Simulation summary

GGA-PBEsol predicts that K2LiAgThO4 (space group Cm) (remark: without LO-TO splitting) has an ω_max(Γ) of 617 cm-1.
HSE gives MgBeGe2P4 (space group I-4) (-1.2% biaxial strain in the (001) plane) a calculated bandgap energy of 1.89 eV.